CaScSe2, (100) film, about 8 Å thick ({110} on the underlying cubic axes), with Sr for the outermost Ca by WC => calculated band gap 0.00 eV
HfGe (space group Fm-3m), As substituting for Ge, 1 in 16 by N12 => ΔE$_{sub}$ -0.76 eV
Pb$_{3}$CdSn$_{3}$Te$_{7}$ (space group P1) by HSE06 => calculated maximum gap around the Fermi energy 0.615 eV, calculated E$_{LUMO}$ − E$_{HOMO}$ 0.615 eV
Cd$_{4}$GaP$_{7}$ (space group P1), near configuration by HISS (remark: doubtful: it includes the strain energy of another functional's geometry) => energy change ΔE on forming the pair from isolated defects 0.059 eV